Be (space group P6₃/mmc, hexagonal), (0001) in-plane biaxial strain of +0.8% by PBEsol -> strain normal to the (0001) plane -0.020 %
wurtzite InSb, (0001) in-plane biaxial strain of -1% by r2SCAN -> strain normal to the (0001) plane 0.445 %
Al₂GaAs₃ (space group P3m1, trigonal), (0001) in-plane biaxial strain of +2.4% by PBEsol -> strain normal to the (0001) plane -1.220 %
MoWS₂Se₂ (space group P3m1, trigonal), (0001) in-plane biaxial strain of -3.6% by PBE+D3(BJ) -> strain normal to the (0001) plane 1.334 %
Si₂CGe (space group P3m1, trigonal), (0001) in-plane biaxial strain of +2% by PBEsol -> strain normal to the (0001) plane -0.717 %
Pb₆S₅Se (space group P-3m1, trigonal), (0001) in-plane biaxial strain of -2.4% by PBE -> strain normal to the (0001) plane 2.370 %
α-Si₃N₄, (0001) in-plane biaxial strain of -0.75% by PBE -> strain normal to the (0001) plane 0.418 %
Na2BiSbO6 (space group R3), -0.5% biaxial strain in the (0001) plane by r2SCAN -> strain normal to the (0001) plane 0.332 %